Simulation summary

| crystal | space group | case | theory | harmonic average of the effective mass of holes over crystal directions [m_0] |
|---|---|---|---|---|
| ordered AlP0.125As0.875 | Pm | lattice parameters set to Ga8PAs7 values | PBE | 0.238 |